{"compound": "AlAgAu2", "space_group": "P4/mmm, No. 123", "method": "DFT-HSE06", "remark": "without LO-TO splitting", "highest zone-center phonon [cm-1]": 240}
{"compound": "In2ScLaO6", "space_group": "R-3, No. 148", "system": "uniaxial [11-20] strain of -0.8%", "method": "DFT-r2SCAN", "remark": "without LO-TO splitting", "highest zone-center phonon [cm-1]": 594}